First-principles data

Task: estimate the r2SCAN+DMFT at 600 K result for tetragonal Mn2BeF6 (I4_1/acd) (double counting: following, bands: r2scan, kelvin: 600).
Answer: magnetic ions' share of the states at the poorer edge of the gap by DMFT, taken as 0 if there is no gap or a wide band sets it 89 %

Q: What does r²SCAN give for a rhombohedral Fe6Mn2Ta(02-21) slab (R-3)?
A: The work function is 4.19 eV.

Q: What does r2SCAN+rVV10 give for monoclinic Sn2MgBaSe6 (P2_1/c)?
A: The volume is 30.4 Å³/atom.

Task: estimate the r2SCAN+rVV10 result for tetragonal Al8Pd2NiCoFe4 (P4/mmm).
Answer: formation energy -0.47 eV/atom

Q: What does r2SCAN+rVV10 give for orthorhombic MnThSiTe (Pmmn)?
A: The largest atomic moment is 3.73 μB, the magnetisation is 0.00 T, the size of the spin polarisation at Fermi level is 0.00 % and the lead of parallel spins over the best other order is -124.3 meV per magnetic atom.

Task: estimate the HSE result for trigonal AlBe2LiO4 (P3m1).
Answer: computed band gap 8.89 eV

Task: estimate the r2SCAN+rVV10 result for orthorhombic Ti4CO2 (Cmmm).
Answer: density 5.16 g/cm³, energy above competing phases 63 meV/atom, cohesive energy 6.69 eV/atom and states at Fermi level 0.63 per eV per atom

Task: estimate the r²SCAN result for rhombohedral Be13C5N2 (R3m).
Answer: computed least direct gap 2.84 eV

Task: estimate the r²SCAN result for trigonal Mo3N4 (P-31m).
Answer: volume 10.7 Å³/atom

Q: What does r²SCAN give for a tetragonal Ce2SrSe4(112) slab (I-42d) (remark: may be polar)?
A: The surface energy is 0.65 J/m2.

Q: What does GGA-PBEsol give for YZrCo4 (F-43m)?
A: The density is 8.42 g/cm³, the energy above competing phases is 27 meV/atom and the states at Fermi level is 1.03 per eV per atom.

Task: estimate the r²SCAN result for tetragonal GaV (P4/mmm).
Answer: net magnetic moment 0.00 μB/atom